Calculations on a neutral Au-on-Sn antisite in AuCu4Sn (F-43m) (24-atom cell, from the pure elements) with r2SCAN+D3(BJ) (remark: doubtful) yield a defect formation energy of 0.05 eV.